- first-order saddle point along the gas-phase silylation pathway from MoCl4 + Si2Cl6 to Mo(SiCl3)Cl3 + SiCl4, triplet pathway: ωB97X-D3(BJ) breaking molybdenum–chlorine bond distance 2.36 Å, breaking-bond Mo-Cl MBO 0.92, breaking Si-Si bond distance 2.87 Å, Mayer bond-order index for the dissociating Si-Si bond 0.27, r_Mo–Si (forming bond) 2.55 Å, Mayer bond index for the forming Mo-Si bond 0.66